Q: What does r²SCAN+rVV10 give for the reaction Si-Si + HCl → Si-Cl + H-Si of one molecule with one Si-Si bond in silicon-rich hydrogenated amorphous silicon nitride (SiN:H) with 13% H (modelled as Si52N56H16) (at one 2.43 Å bond picked for a low transition state, with the attacked Si bonded to 1 H, 2 N and 1 Si, and the leaving Si to 3 N and 1 Si at angles of 91°, 98° and 145° to the bond, with the molecule beside it, before it reacts) (remark: the glass is a bond-switching model)?
A: The Si···Si separation between the attacked centre and the departing atom is 2.43 Å, the Si(attacked)–Cl(molecule) distance is 3.75 Å, the distance between the Cl of the molecule and the transferred H is 1.33 Å and the distance between the leaving Si and the transferred H is 4.84 Å.